We ran DFT-r2SCAN on the sulfur–aluminum complex (S_O–Al_Si) in alpha-quartz O₂Si (defect charge of -1) and found that its q_Bader(O) averaged over 2 atoms 2.2 Å from the defect center is -1.62 e, its O Bader charge (one atom, 2.4 Å from the defect center) is -1.62 e, its Si Bader charge (one atom, 2.6 Å from the defect center) is 3.11 e, its Si Bader charge (one atom, 3.1 Å from the defect center) is 3.22 e, its O Bader charge (one atom, 3.2 Å from the defect center) is -1.62 e and its O Bader charge (one atom, 3.3 Å from the defect center) is -1.62 e.
We ran DFT-r2SCAN on the hydrogen interstitial (Hᵢ) in monoclinic HfO₂ (charge +1, atom: O with 1 H at 0.98 Å and 3 Hf at 2.18 to 2.28 Å, 1.0 Å from the defect) and found that its ground-state partial charge on oxygen from Bader analysis is -1.34 e and its change in O Bader charge relative to the perfect crystal is -0.05 e.